We ran PBEsol on Ca3BaSe4 [Cmmm] (remark: without LO-TO splitting) and found that its highest-frequency Γ mode without LO–TO splitting is 227 cm-1.
When W13Ta3 [Amm2] is calculated with PET-OMAD-S (machine-learned potential) (remark: without LO-TO splitting), the highest-frequency Γ mode without LO–TO splitting is 213 cm-1.
We ran EAM (force field) on AlCo2W [Fm-3m] (remark: without LO-TO splitting) and found that its highest-frequency Γ mode without LO–TO splitting is 289 cm-1.
When CrMnNb4B4 [P4/m] is calculated with HSE06 (remark: without LO-TO splitting), the highest-frequency Γ mode without LO–TO splitting is 730 cm-1.
We ran CHGNet 0.3.0 (machine-learned potential) on Cr2Ca3O7 [I4/mmm] (remark: not the ground state; without LO-TO splitting) and found that its highest-frequency Γ mode without LO–TO splitting is 518 cm-1.
We ran PBEsol on In4Mn2Sc [I4/mmm] (remark: without LO-TO splitting) and found that its highest-frequency Γ mode without LO–TO splitting is 214 cm-1.
We ran rVV10 on C7H5F2NO [P2_1] (P = 2 GPa) (remark: without LO-TO splitting) and found that its highest-frequency Γ mode without LO–TO splitting is 3190 cm-1.
When Au3Sn4 [C2/m] is calculated with PET-OMAD-S (machine-learned potential) (remark: without LO-TO splitting), the highest-frequency Γ mode without LO–TO splitting is 146 cm-1.
When V7Co [I4/mmm] is calculated with MACE-MPA-0 (machine-learned potential) (remark: without LO-TO splitting), the highest-frequency Γ mode without LO–TO splitting is 258 cm-1.
We ran PET-OMat-S (machine-learned potential) on HfC [Fm-3m] (on the lattice of TiC) (remark: without LO-TO splitting) and found that its highest-frequency Γ mode without LO–TO splitting is 609 cm-1.
We ran PBEsol on GaPtU [P-62m] (remark: without LO-TO splitting) and found that its highest-frequency Γ mode without LO–TO splitting is 212 cm-1.
We ran r²SCAN on CdLiRbSe2 [I-4m2] (remark: without LO-TO splitting) and found that its highest-frequency Γ mode without LO–TO splitting is 314 cm-1.
When a two-dimensional structure of As5P (in-plane εxx = εyy = +0.75%) is calculated with MACE-MPA-0 (machine-learned potential) (remark: without LO-TO splitting), the highest-frequency Γ mode without LO–TO splitting is 290 cm-1.
When AlB2N2Sb [P3m1] is calculated with PET-MAD-S 1.6 (machine-learned potential) (remark: without LO-TO splitting), the highest-frequency Γ mode without LO–TO splitting is 946 cm-1.
We ran PET-OMAD-S (machine-learned potential) on Nb2GaSi [P63/mmc] (remark: without LO-TO splitting) and found that its highest-frequency Γ mode without LO–TO splitting is 440 cm-1.
When Ni3CoV2 [P4/mmm] is calculated with PBEsol (remark: without LO-TO splitting), the highest-frequency Γ mode without LO–TO splitting is 284 cm-1.